Within r2SCAN, Li2MgCr2O8 [P-3] is found to have an anodic limit vs. Li of 4.08 V, a cathodic limit vs. Li of 3.15 V, a Q_ox (first step, Li extraction) of 99 mAh/g and a first-step Li uptake capacity of 119 mAh/g.